Compound; Case; Theory; Remark; Result
perovskite-type SrTiO3 co-doped on the Sr sublattice with 1 La and 1 Na per 8 formula units; lowest-energy config. found, stress σ = 0, s.g. C2; PBEsol; not checked against measurements; "lowest Γ-point optical phonon frequency (40-atom cell, no LO-TO splitting) 33 cm^-1; ω_max(Γ) (optical modes, 40-atom cell, no LO-TO splitting) 819 cm^-1"
diamond-cubic Ge; Bi_{Ge}–V_{Ge} complex, total magnetic moment 2 μB for q = -1 and 1 μB for q = -2; DD-r2SCAN; "the spin is unsure; depends on the cell's size; such values missed their lab check"; "E_rel (q = -1, from the q = -2 geometry) 0.03 eV; S (q = -1, from the q = -2 geometry) 2.4; ħΩ (charge -1, -1/-2 configuration coordinate) 12 meV; E_rel (q = -2, from the q = -1 geometry) 0.04 eV; S (q = -2, from the q = -1 geometry) 2.7; ħΩ (charge -2, -1/-2 configuration coordinate) 14 meV"
non-crystalline SiO2 with 4.1 surface OH groups per square nanometer; reaction O-H* + WCl5 → O-WCl4* + HCl, A = 1.45 nm², P = 10 Pa; transition-state theory on optB88-vdW//r2SCAN+rVV10; "r2SCAN+rVV10 missed its lab check on sticking probabilities; a lower path may exist; one patch of a glass that a learned potential made; the saddle may be that of another motion; the slab has a lower form"; "activation energy for reaction out of the adsorbed state from the Arrhenius equation at 250 °C 0.57 eV; log10 of the first-order rate constant for reaction of the adsorbed species, in s⁻¹, at 250 °C 8.2; base-10 logarithm of the reverse rate coefficient in s⁻¹ at 250 °C 11.9; log10 of the reaction probability at 250 °C -0.1"
zinc-blende BN; point defect O_{N}, lowest-energy structure taken separately for each charge; DD-r2SCAN; not checked against measurements; "lowest principal value of the force dipole tensor at defect charge q = -1, Fermi level at the top of the valence band (positive when it dilates the crystal) 3.4 eV; intermediate principal value of the force dipole tensor (elastic dipole, positive for dilation of the crystal) in the -1 charge state, EF at the valence band top 14.1 eV; largest principal value of the elastic dipole tensor in charge state -1 with the Fermi level at the VBM (positive for lattice expansion) 18.3 eV"